Relaxed structures from a DFT study of N on C's site next to Sn on C's site in C (Fd-3m)

They can include metastable forms, forms that only their symmetry keeps from distorting, and reference structures, such as a clean host or a free molecule. Many lattices were held, and may come from another functional. Learned potentials proposed many of the starting structures, and made any amorphous part.

A supercell with the defect (214 C, 1 N and 1 Sn atoms, charge -1), relaxed in r2SCAN:
216
Lattice="0 0 10.6793 0 -10.6793 0 10.6793 0 0" pbc="T T T"
C 0.41 -10.268 0.439
C 4.004 -10.246 0.445
C 7.58 -10.248 0.45
C 2.143 -8.552 0.408
C 9.338 -8.462 0.448
C 7.567 -6.673 0.449
C 9.35 -4.896 0.443
C 5.822 -4.843 0.43
C 2.214 -4.671 0.438
C 0.411 -3.07 0.44
C 4.025 -3.054 0.424
C 7.585 -3.097 0.441
C 2.219 -1.325 0.439
C 5.798 -1.321 0.442
C 9.334 -1.333 0.443
C 5.821 -8.497 0.475
C 0.452 -6.69 0.46
Sn 3.784 -6.665 0.665
C 3.112 -9.382 1.338
C 6.709 -9.379 1.339
C 10.205 -9.376 1.339
C 8.458 -7.567 1.339
C 6.683 -5.783 1.338
C 10.244 -5.789 1.332
C 8.463 -4.004 1.334
C 1.281 -3.913 1.322
C 4.952 -3.907 1.335
C 3.117 -2.195 1.333
C 6.7 -2.201 1.337
C 10.216 -2.207 1.331
C 1.322 -0.452 1.334
C 8.457 -0.452 1.337
C 4.904 -0.446 1.339
C 1.293 -7.649 1.356
N 3.071 -5.128 1.379
C 5.071 -7.755 1.535
C 2.218 -10.252 2.232
C 5.801 -10.257 2.24
C 9.332 -10.249 2.228
C 0.405 -8.508 2.222
C 7.579 -8.461 2.236
C 9.35 -6.679 2.226
C 0.467 -4.9 2.202
C 7.571 -4.895 2.226
C 4.012 -4.672 2.236
C 2.213 -3.061 2.236
C 5.823 -3.069 2.225
C 9.35 -3.119 2.224
C 0.434 -1.33 2.228
C 4.011 -1.325 2.23
C 7.579 -1.333 2.227
C 4.041 -8.552 2.306
C 2.154 -6.905 2.295
C 5.834 -6.699 2.282
C 1.324 -9.372 3.126
C 8.457 -9.35 3.122
C 10.232 -7.578 3.114
C 1.374 -5.833 3.076
C 4.877 -5.782 3.106
C 8.464 -5.787 3.118
C 6.681 -3.998 3.112
C 10.249 -4.015 3.108
C 1.327 -2.205 3.122
C 4.909 -2.203 3.125
C 8.461 -2.231 3.116
C 3.115 -0.452 3.127
C 6.688 -0.453 3.124
C 10.226 -0.45 3.119
C 4.904 -9.408 3.169
C 3.093 -7.649 3.156
C 6.713 -7.563 3.16
C 3.128 -3.913 3.168
C 4.01 -10.268 4.04
C 0.438 -10.248 4.011
C 7.569 -10.237 4.012
C 2.227 -8.508 4.044
C 5.794 -8.468 4.028
C 9.345 -8.459 4.01
C 0.452 -6.681 3.998
C 3.99 -6.69 3.998
C 7.586 -6.678 4.026
C 2.247 -4.9 3.982
C 5.777 -4.89 3.998
C 9.355 -4.899 4
C 0.45 -3.119 4
C 4.01 -3.07 4.039
C 7.571 -3.118 4.006
C 2.221 -1.33 4.016
C 5.796 -1.332 4.015
C 9.345 -1.343 4.007
C 3.111 -9.376 4.924
C 6.68 -9.35 4.908
C 10.232 -9.349 4.897
C 1.335 -7.578 4.897
C 4.892 -7.57 4.897
C 8.463 -7.566 4.906
C 3.117 -5.789 4.885
C 6.675 -5.783 4.895
C 10.24 -5.793 4.889
C 1.341 -4.015 4.879
C 4.896 -3.996 4.898
C 8.461 -4.008 4.891
C 3.118 -2.208 4.913
C 6.681 -2.227 4.897
C 10.236 -2.232 4.893
C 1.33 -0.45 4.902
C 4.899 -0.457 4.915
C 8.456 -0.449 4.898
C 2.222 -10.249 5.797
C 5.788 -10.236 5.794
C 9.343 -10.238 5.786
C 0.439 -8.459 5.784
C 4.002 -8.462 5.79
C 7.566 -8.456 5.792
C 2.223 -6.679 5.779
C 5.783 -6.675 5.784
C 9.348 -6.677 5.781
C 0.449 -4.899 5.774
C 4.006 -4.896 5.779
C 7.568 -4.894 5.781
C 2.226 -3.119 5.778
C 5.791 -3.113 5.784
C 9.347 -3.119 5.782
C 0.443 -1.343 5.784
C 4.006 -1.333 5.795
C 7.567 -1.336 5.786
C 1.327 -9.35 6.671
C 4.894 -9.345 6.677
C 8.451 -9.346 6.678
C 3.11 -7.567 6.671
C 6.674 -7.563 6.676
C 10.223 -7.566 6.666
C 1.331 -5.787 6.665
C 4.895 -5.782 6.671
C 8.461 -5.786 6.667
C 3.115 -4.004 6.666
C 6.68 -4.002 6.67
C 10.238 -4.008 6.668
C 1.333 -2.231 6.668
C 4.897 -2.218 6.669
C 8.456 -2.226 6.672
C 3.112 -0.452 6.672
C 6.676 -0.444 6.678
C 10.231 -0.449 6.673
C 4 -10.247 7.548
C 0.423 -6.678 7.543
C 4.008 -3.097 7.543
C 2.222 -1.333 7.549
C 0.438 -10.237 7.56
C 7.562 -10.233 7.567
C 2.213 -8.461 7.55
C 9.337 -8.456 7.562
C 5.78 -8.45 7.569
C 4.001 -6.673 7.561
C 7.575 -6.67 7.554
C 2.223 -4.895 7.558
C 5.79 -4.888 7.553
C 9.348 -4.894 7.56
C 0.444 -3.118 7.558
C 7.568 -3.113 7.561
C 5.788 -1.331 7.563
C 9.342 -1.336 7.562
C 3.11 -9.378 8.42
C 10.22 -9.349 8.449
C 1.289 -7.563 8.416
C 3.111 -5.783 8.445
C 6.695 -5.784 8.434
C 1.338 -3.998 8.448
C 4.894 -3.972 8.422
C 8.459 -4.002 8.449
C 3.113 -2.201 8.428
C 6.679 -2.218 8.45
C 10.232 -2.227 8.448
C 1.326 -0.453 8.441
C 4.895 -0.439 8.448
C 6.67 -9.338 8.459
C 4.883 -7.558 8.456
C 8.453 -7.563 8.454
C 10.234 -5.783 8.453
C 8.451 -0.444 8.453
C 2.21 -10.257 9.328
C 5.783 -10.229 9.345
C 9.335 -10.236 9.341
C 0.422 -8.468 9.335
C 3.974 -8.496 9.308
C 7.559 -8.45 9.349
C 2.167 -6.699 9.295
C 9.345 -6.675 9.346
C 5.801 -6.646 9.328
C 7.576 -4.888 9.339
C 4.019 -4.843 9.306
C 2.225 -3.069 9.305
C 5.793 -3.097 9.336
C 9.345 -3.113 9.338
C 0.434 -1.332 9.333
C 4.007 -1.321 9.33
C 7.566 -1.331 9.341
C 0.452 -4.89 9.352
C 2.914 -7.754 10.058
C 5.003 -5.644 10.126
C 1.281 -9.408 10.225
C 4.887 -9.35 10.241
C 8.452 -9.345 10.235
C 6.672 -7.558 10.245
C 10.232 -7.57 10.237
C 8.458 -5.782 10.234
C 6.706 -3.972 10.235
C 10.23 -3.996 10.233
C 3.115 -3.907 10.176
C 1.324 -2.203 10.22
C 4.907 -2.192 10.221
C 8.459 -2.218 10.232
C 10.214 -0.457 10.23
C 3.11 -0.446 10.225
C 6.681 -0.439 10.234
C 1.343 -5.782 10.252
